Computed values

an isolated pair of neutral Si and Hg atoms, lowest electronic state found, relative to the separate atoms
functional: scalar-relativistic ωB97M-V
remark: not checked against measurements
interaction energy (2 Å apart): 0.943 eV
interaction energy (2.2 Å apart): -0.119 eV
interaction energy (2.4 Å apart): -0.473 eV

wurtzite GaN (P63mc), interstitial Zn, charge +2, no free-carrier scattering, 1e20 defects/cm³, averaged over directions
functional: HSE06 (partly with r2SCAN force constants) + T-matrix and Boltzmann transport
remark: the same calculation in r2SCAN missed its lab check on dopants that give free carriers; the defect's scattering is probably a little low
reduction of the lattice thermal conductivity at 300 K: 58 %
added thermal resistivity at 300 K: 5.7 m K/kW

second transition state in the aqueous cleavage of the Si-O bond of SiF3-OGe(OH)3 (a cluster model of SiGe's oxide) by water (helped by H3PO4), 3 further explicit waters, etchant at 1 mol/L, associative path; at this point: Si-O forms
functional: ωB97M-V/SMD//B3LYP-D4
Si-O Wiberg bond order (bond to the leaving group): 0.67
intrinsic atomic orbital charge on the central Si: 2.00 e
intrinsic atomic orbital charge on the leaving O: -0.97 e
Si-O Wiberg bond order (forming bond): 0.06

amorphous In-Ga-Zn-O (In:Ga:Zn = 4:2:3), In atom (bonded to 5 O; 3.75 Å from the defect) at an O vacancy (charge +2; the missing O was bonded to 1 In, 1 Ga and 2 Zn; nearest metals Zn at 2.3 Å, Zn at 2.3 Å, Ga at 2.9 Å, Ga at 3.2 Å and In at 3.7 Å)
functional: LAK on r2SCAN geometries
remark: such values missed their lab check, which had only other elements; a learned potential made the glass; includes a lasting rearrangement of the glass; the sign means little, as η is near 1
quadrupole coupling C_Q of ¹¹⁵In: 142 MHz